First-principles data

| crystal | space group | system | method | remark | highest zone-center phonon frequency [cm⁻¹] |
|---|---|---|---|---|---|
| orthorhombic Bi2SiO5 | Cmc21, orthorhombic | +1.2% shear deformation between [001] and [010] | r²SCAN | without LO-TO splitting | 1033 |
| ordered Ga0.25Al0.75P0.25Sb0.75 | R3m, rhombohedral | - | r²SCAN | without LO-TO splitting | 426 |
| KMgSb | P63/mmc, hexagonal | - | PET-OMat-S (machine-learned potential) | without LO-TO splitting | 266 |
| Rb3AuI2 | Immm | - | SG4 | without LO-TO splitting | 78 |